First-principles data

We ran transition-state theory on optB88-vdW//r2SCAN+rVV10 (no better than guessing on published processes) on the initial uptake of HfCl4 after the inhibitor acetic acid (100 Pa; a layer with a one-molecule gap in each cell wherever it stays) on bare Cu(111) versus amorphous SiO2 with 4.1 OH per nm² (precursor at 10 Pa) (remark: r2SCAN+rVV10 missed its lab check on sticking probabilities; first steps on ideal surfaces, not a film's selectivity; one patch of a glass that a learned potential made; the slab has a lower form; this approach missed its lab check on selectivity; uptake on Cu(111) is rough; uptake on SiO2 may be too low) and found that its log10 of the Cu(111)/SiO₂ uptake rate ratio at 150 °C is 0.0.